With DFT-PBEsol, we obtain for MnB4 (manganese tetraboride) in Immm (spins antiparallel between neighbouring (001) planes) (remark: doubtful) a density of states within about 0.4 eV of the Fermi energy of 0.174 states/eV per atom.
With DFT-r2SCAN, we obtain for cubic perovskite AlBiO3 a conduction-band effective mass of 0.21 mₑ.
Calculations on hexagonal lanthanum oxide in P-3m1 with DFT-r2SCAN yield a polycrystalline shear modulus in the Voigt-Reuss-Hill approximation of 42.74 GPa, a VRH Young's modulus of 114.8 GPa, a C11 of 212.4 GPa, a C12 of 127.0 GPa and a C13 of 85.19 GPa.
With DFT-PBEsol, we obtain for Fe2PtPd in Cmmm a unit cell dimension a of 5.364 Å, a b-axis lattice constant of 7.445 Å, a unit-cell parameter c of 2.680 Å, a crystal density of 12.82 g/cm³, an average nearest-neighbor distance of 2.657 Å and a smallest first-neighbour distance of iron of 2.657 Å.